optB88-vdW//rev-vdW-DF2 run on *MoO2 → *MoO + *O on Mo(110) predosed with oxygen to 10.7 atoms nm⁻², 1.12 nm² surface supercell (remark: the same calculation in rev-vdW-DF2 missed its lab check on clean surfaces' barriers; the layer rearranges into a higher form than its reference, and a lower one may exist; the layer has a lower arrangement that the search missed; the barrier may be too high, as the path starts above the reactants' lowest state; the saddle has no imaginary mode on a rigid slab; the barrier may be too low, as DFT didn't follow the whole path) finished: activation barrier from the adsorbed reactant = 0.85 eV
r2SCAN+rVV10 run on bare (010) surface of NiSi (space group Pnma, b < a and b < c), surface Ni atom (bonded to 4 Si, and to F of the adsorbate; 0.1 Å above the adsorbate-free surface's top heavy atom) beside intact adsorbed WF6, coverage 0.89 × 10¹⁴ cm⁻² (remark: the thin slab distorts; the surface is metastable, as it has a lower form; partly dissociated, with a bond stretched by over 18%; at best metastable, as a reacted form is lower) finished: shortest bond length Ni-Si = 2.21 Å, longest bond length Ni-Si = 2.35 Å, bond length Ni-F (to the adsorbate) = 2.15 Å
HSE06-D3(BJ) on r2SCAN+rVV10 geometries run on AbA-BcB-CaC-BcB stacked 4L WSe2, registry given bottom first, anions in caps (remark: not checked against measurements) finished: electrostatic potential step (vacuum above minus below) = -45.5 mV, out-of-plane 2D polarization (positive upward) = -0.403 pC/m
HSE06-D3(BJ)//r2SCAN+rVV10 run on Si(001)-(2×1):Cl at an in-plane strain of −3.0%, reaction Sn (second layer) + Si (top layer) → Sn (top layer) + Si (second layer) (direct exchange between the top two layers; the two bonded atoms swap places directly, with no adatom or vacancy to help), surface cell area 2.22 nm² (remark: not checked against measurements) finished: reaction energy = -0.07 eV
ωB97M-V/SMD//B3LYP-D4 with no outer waters run on [Zn(C3H4N2)2(H2O)4]²⁺ complex in water, octahedral, singlet, ligand bound by 2 ring N, protonated at ring N ×2; ligand, in any protonation state: imidazole finished: HOMO energy = -9.268 eV, LUMO energy (may be a diffuse state) = 0.371 eV, continuum solvation energy = -745.7 kJ/mol, dipole moment (about the center of mass) = 8.25 D
harmonic transition-state theory on rev-vdW-DF2 run on the reaction CH3C(CH)CH3* → CH3C(C)CH3* + H* on Al-terminated Al3Ti(110) (remark: this method missed its lab check on barriers) finished: log10 of the forward rate constant in s⁻¹ (200 °C) = 9.3, log10 of the forward rate constant in s⁻¹ (300 °C) = 10.0, log10 of the forward rate constant in s⁻¹ (400 °C) = 10.5, log10 of the backward rate constant in s⁻¹ (300 °C, per site at unit coverages) = 10.9
PBEsol ΔSCF on HSE06 geometries run on Si(001)/nitrided SiO2/HfO2 stack, O atom (bonded to 2 Si at 1.65 to 1.67 Å and 1 Hf at 2.49 Å; 2.7 Å into the amorphous SiO2 from the SiO2/HfO2 interface nearest the channel's lower face) in a stack (remark: atoms' shifts narrowly missed their lab check; one small model of the interface) finished: core-level O 1s binding-energy shift (relative to the mean line inside the amorphous SiO2 on the channel's upper face) = 1.07 eV, initial-state part of the O 1s shift (relative to the mean line inside the amorphous SiO2 on the channel's upper face) = 1.19 eV, final-state (screening) part of the O 1s shift (relative to the mean line inside the amorphous SiO2 on the channel's upper face) = -0.12 eV
DD-r2SCAN run on α-gallium mononitride, point defect Cd_Ga, total spin moment of 1 μB in the 0 charge state and 0 μB in the -1 charge state finished: transition level above valence band (0/-1) = 0.72 eV, transition level below conduction band (0/-1) = 2.97 eV [experimental value: GaN (P63mc): defect level above the valence band = 0.5 eV (for Cd, acceptor, approximate, from broad PL band assuming conduction band to acceptor recombination, photoluminescence); GaN (wurtzite, P63mc): defect level above the valence band = 0.55 eV (for Cd, acceptor, Ga site)]
ωB97M-V/SMD//B3LYP-D4 with 12 explicit outer waters run on aqueous-phase [Pb(C3H4N2)(OH)(H2O)2]+, seesaw, singlet, ligand bound by 1 ring N, protonated at ring N; ligand, in any protonation state: imidazole finished: total intrinsic atomic orbital charge on the outer waters = 0.09 e
ωB97M-V//r2SCAN+rVV10 run on hydroxylated α-Al2O3(0001), with 15.3 bridging OH per nm², reaction O-H* + W(NtBu)2(NMe2)2 → O-W(NtBu)2(NMe2)* + HNMe2 (first ligand exchange), 1.37 nm² cell (remark: r2SCAN+rVV10 missed its lab check on barriers; a lower path may exist; includes a rearrangement after desorption) finished: overall barrier (largest rise from any state to a later one, desorption included) = 0.91 eV
LAK on r2SCAN geometries run on a-In–Ga–Zn–O with cation ratio In:Ga:Zn = 1:3:2, O atom (bonded to 2 Ga and 1 Zn; to 1 Ga and 2 Zn without the defect; 2.02 Å from the defect) at an O vacancy (charge 0; the missing O was bonded to 3 Ga; nearest metals Ga at 1.4 Å, Ga at 1.7 Å, Ga at 1.9 Å, Zn at 3.5 Å and Zn at 3.5 Å) (remark: such values missed their lab check; a learned potential made the glass) finished: quadrupole coupling C_Q of ¹⁷O = 5.70 MHz
r²SCAN run on InGaZnO4 (amorphous, low density, 5.24 g/cm³), O atom (bonded to 1 In, 1 Ga and 2 Zn; 2.98 Å from the defect) at an O vacancy holding one H (charge +1; as H on metal; the missing O was bonded to 1 In, 1 Ga and 1 Zn; nearest metals Zn at 1.9 Å, In at 2.2 Å, Zn at 2.7 Å, Ga at 2.9 Å and In at 3.2 Å) (remark: such values missed their lab check; a learned potential made the glass) finished: quadrupole coupling C_Q of ¹⁷O = -1.76 MHz, field-gradient asymmetry η = 0.83
scalar-relativistic PBE0 run on Mn–Pt pair (neutral atoms, isolated), lowest electronic state found, relative to the separated-atom limit (remark: not checked against measurements) finished: interaction energy (0.7 Å apart) = 725.4 eV, interaction energy (0.8 Å apart) = 411.8 eV, interaction energy (0.9 Å apart) = 242.0 eV
rev-vdW-DF2 run on Cu(iPr-amd) adsorbed on Cu(111), iPr-amd: N,N'-diisopropylacetamidinate (remark: this method missed its lab check on binding energies) finished: harmonic free energy of adsorption at 10 Pa (200 °C) = -1.40 eV, harmonic free energy of adsorption at 10 Pa (300 °C) = -1.09 eV, harmonic free energy of adsorption at 10 Pa (400 °C) = -0.78 eV
r²SCAN run on O vacancy near the amorphous HfO2/amorphous InGaZnO4 interface, 1.4 Å deep in the a-InGaZnO4 layer measured from interface 1, bonded to 1 Ga and 2 Zn (remark: one site in one model; shallow levels aren't counted; includes a wider rearrangement of the stack; a lower structure may be missing) finished: stable charge across the gap of amorphous InGaZnO4 = 2 e
r2SCAN+rVV10 run on one Ru adatom at the A step of Ag(111), the step with a square microfacet (remark: this method missed its lab check on metal adatoms; the adatom is metastable, as it's lower once it enters or rearranges the surface) finished: adsorption energy at the step's foot, from the free atom (negative if bound) = -3.560 eV